Calculated properties

manganous sulfide (MnS) (P4_2/mnm, no. 136) was studied in r²SCAN+rVV10 fit to orders, Monte Carlo, where its Néel temperature by the fit to orders equals 242 K. Experimentally, MnS (α, Fm-3m) has a Néel temperature of 160 K (approximate). Within r²SCAN+U, TlBa2FeO5 (P4/mmm, no. 123) is found to have an energy of formation of -2.03 eV/atom. K2CuCl2F2 (I4/mmm, no. 139) was studied in DFT (r2SCAN) (remark: the magnetic order is undecided), where its net moment equals 0.14 μB/atom. ScCuAl (Cmcm, no. 63) was studied in DFT (PBE), where its shear modulus equals 59 GPa and its Young's modulus equals 148 GPa. ZnBe2Pt2S5 (I-4m2, no. 119) was studied in HSEsol, where its theoretical band gap equals 2.49 eV. Within DD-RSH-CAM, LBO (LBO) is found to have a theoretical excess of the least direct gap over the band gap by DD-RSH-CAM of 0.00 eV. Within DFT (r2SCAN), Mn5RhIr2 (Cmmm) is found to have a theoretical band gap of 0.00 eV. Within r²SCAN+U, CoAu2CrO4 (P-3m1) is found to have a theoretical least direct gap of 1.04 eV. Within r²SCAN+U, NaFeBO3 (P6_3/m, no. 176) is found to have an energy of formation of -2.13 eV/atom. Within DFT (r2SCAN), MgBeH4 (I-4, no. 82) is found to have a volume of 11.1 Å³/atom. Within DFT (r2SCAN), ThPdSn (P6_3mc, no. 186) is found to have a volume of 25.6 Å³/atom. Within DFT (r2SCAN), KAgSe2 (Pmmm, no. 47) is found to have an energy of formation of -0.59 eV/atom. Within r²SCANh, CuIrS3 (Cmc2_1, no. 36) is found to have a theoretical band gap of 1.15 eV. Within DFT (r2SCAN), Li2BC3N3 (Pmmn) is found to have an energy of formation of -0.22 eV/atom. MDH (Mg(OH)2) (Pmn2_1, no. 31) was studied in r²SCAN+rVV10, where its net moment equals 0.00 μB/atom. Within DFT (r2SCAN), LiAgO2 (C2/m) is found to have a density of 5.62 g/cm³ and an energy above competing phases of 43 meV/atom. Zr15O2 (P-31m, no. 162) was studied in DFT (r2SCAN), where its net moment equals 0.00 μB/atom. Within DFT (PBE), Re2SbO6 (C2/c, no. 15) is found to have a density of 8.76 g/cm³, an energy above competing phases of 16 meV/atom, a cohesive energy of 5.59 eV/atom and a states at Fermi level of 0.26 per eV per atom. CaMg4ZnP4 (P3m1) was studied in r²SCAN+rVV10, where its density equals 2.75 g/cm³, its energy above competing phases equals 29 meV/atom and its cohesive energy equals 3.42 eV/atom. Within DFT (PBE), CaSn2F6 (P-1) is found to have an energy of formation of -2.81 eV/atom. Within DFT (r2SCAN), RhIr3S6 (Pc, no. 7) is found to have a volume of 15.8 Å³/atom. manganous bromide (MnBr2) (P-3m1, no. 164) was studied in r²SCAN+rVV10, where its energy of formation equals -1.22 eV/atom. As measured, it has a formation enthalpy of -1.33 eV/atom (hexagonal, 298 K). Within DFT (r2SCAN), ZrMnNi2 (Fm-3m, no. 225) is found to have a bulk modulus of 147 GPa. Within DFT (r2SCAN), Sr4FeIrO8 (Cmmm, no. 65) is found to have a theoretical band gap of 0.00 eV.